First-principles data

1. SrPt₃Au₉ (space group C2/m): r2SCAN average atomic basin volume of strontium from Bader analysis 17.5 Å^3, average atomic basin volume of platinum from Bader analysis 17.8 Å^3, average atomic basin volume of gold from Bader analysis 19.3 Å^3
2. AcRhSiN (space group P4/nmm): r2SCAN C_abs/V of a small sphere in water (400–700 nm) 13 μm²/μm³, C_abs/V of a small sphere in water (700–1350 nm) 14 μm²/μm³
3. LiBaHoTe₃ (space group Cmcm): r²SCAN+rVV10 Li–Te nearest-neighbor distance 2.71 Å, Ho–Te nearest-neighbor distance 3.04 Å, Ba–Te nearest-neighbor distance 3.46 Å
4. Hf₃NiRhAuAl₃ (space group P-6): r2SCAN Re(ε) at 633 nm 2.6, imaginary part of the dielectric constant at a wavelength of 633 nm 26
5. Y₂Zr (space group I4/mmm): r2SCAN reflectivity for light of wavelength 450 nm 51 %, reflectivity for light of wavelength 550 nm 55 %, reflectivity for light of wavelength 633 nm 56 %, reflectivity for light of wavelength 650 nm 57 %
6. TlUCl₅ (space group C2/c): r²SCAN+U ΔEf -1.83 eV atom⁻¹
7. KYbBr3 (space group Cm): r²SCAN+rVV10 hole effective mass mh* at 2° from [001] 31 m₀, b-axis hole effective mass 42 m₀, hole effective mass at 2 degrees from the direction perpendicular to the bc plane 42 m₀
8. MgCu₈Ga₃ (space group P3m1): r2SCAN bare conduction-electron plasma energy Ep 5.01 eV, unscreened plasma energy (minimum over polarisation directions) 4.00 eV, lowest plasmon excitation energy 13.78 eV, localized surface plasmon resonance quality factor −ε1/ε2 at 633 nm 0.96, αs (opaque sample) 26 %, luminous transmittance of a 10 nm thick film 20 %